Calculated properties

## triclinic V₄La₁₁O₂₆ in #2
r²SCAN+U results
O 2p orbital occupancy per atom: 4.8
centre of gravity of the occupied O 2p states with respect to the Fermi energy: -4.45 eV

## Fe2RuPt9 in P4/mmm
r²SCAN results
Fe 3d orbital occupancy per atom: 6.3
centre of gravity of the occupied Fe 3d states with respect to the Fermi energy: -4.24 eV
Ru 4d orbital occupancy per atom: 7.1
centre of gravity of the occupied Ru 4d states with respect to the Fermi energy: -3.02 eV
Pt 5d orbital occupancy per atom: 9.0
centre of gravity of the occupied Pt 5d states with respect to the Fermi energy: -3.72 eV

## 1T-Ta₂CS₂
r²SCAN+rVV10 results
Ta 5d orbital occupancy per atom: 3.8
C 2p orbital occupancy per atom: 3.4
centre of gravity of the occupied C 2p states with respect to the Fermi energy: -5.10 eV
S 3p orbital occupancy per atom: 4.4
centre of gravity of the occupied S 3p states with respect to the Fermi energy: -3.68 eV

## FrRbCu2Te2 in Cm
r²SCAN+rVV10 results
Rb 4p orbital occupancy per atom: 6.0
mean energy of the filled rubidium 4p states measured from the valence band edge: -12.87 eV
Cu 3d orbital occupancy per atom: 9.8
mean energy of the filled copper 3d states measured from the valence band edge: -2.92 eV
Te 5s orbital occupancy per atom: 1.8
mean energy of the filled tellurium 5s states measured from the valence band edge: -11.78 eV

## tetragonal Ga₂Ta₅Si in #140
r²SCAN results
Ta 5d orbital occupancy per atom: 4.1
centre of gravity of the occupied Ta 5d states with respect to the Fermi energy: -2.13 eV
Ga 4s orbital occupancy per atom: 1.0
centre of gravity of the occupied Ga 4s states with respect to the Fermi energy: -7.38 eV
Ga 4p orbital occupancy per atom: 2.4
centre of gravity of the occupied Ga 4p states with respect to the Fermi energy: -3.26 eV

## triclinic C₆H₆N₄O₈ in #2
r²SCAN+rVV10 results
C 2p orbital occupancy per atom: 2.3
mean energy of the filled carbon 2p states measured from the valence band edge: -6.16 eV
H 1s orbital occupancy per atom: 0.7
mean energy of the filled hydrogen 1s states measured from the valence band edge: -5.75 eV
O 2p orbital occupancy per atom: 4.4
mean energy of the filled oxygen 2p states measured from the valence band edge: -3.58 eV

## hexagonal C₆O₃N₆ in #176
r²SCAN+rVV10 results
C 2p orbital occupancy per atom: 2.4
mean energy of the filled carbon 2p states measured from the valence band edge: -5.63 eV
O 2p orbital occupancy per atom: 4.6
mean energy of the filled oxygen 2p states measured from the valence band edge: -2.73 eV
N 2p orbital occupancy per atom: 2.8
mean energy of the filled nitrogen 2p states measured from the valence band edge: -6.43 eV

## tetragonal Co₄LaGe₆ in #121
r²SCAN results
Ge 4s orbital occupancy per atom: 1.4
centre of gravity of the occupied Ge 4s states with respect to the Fermi energy: -9.09 eV
Ge 4p orbital occupancy per atom: 2.7
centre of gravity of the occupied Ge 4p states with respect to the Fermi energy: -3.85 eV

## Ca2TiPt4Ge3 in P-4m2
r²SCAN results
Ge 4p orbital occupancy per atom: 3.2
centre of gravity of the occupied Ge 4p states with respect to the Fermi energy: -3.81 eV

## monoclinic AgCa₄Sr in #11
r²SCAN results
Ag 4d orbital occupancy per atom: 9.9
centre of gravity of the occupied Ag 4d states with respect to the Fermi energy: -5.15 eV

## Mg2Rh5GeP2 in P4/mbm
r²SCAN results
P 3p orbital occupancy per atom: 3.5
centre of gravity of the occupied P 3p states with respect to the Fermi energy: -6.15 eV

## Sr3LaFe4O12 in Im-3m
r²SCAN+U results
La 5d orbital occupancy per atom: 1.1
centre of gravity of the occupied La 5d states with respect to the Fermi energy: -3.29 eV
La 4f orbital occupancy per atom: 0.2
centre of gravity of the occupied La 4f states with respect to the Fermi energy: -2.34 eV
Fe 3d orbital occupancy per atom: 5.6
centre of gravity of the occupied Fe 3d states with respect to the Fermi energy: -6.35 eV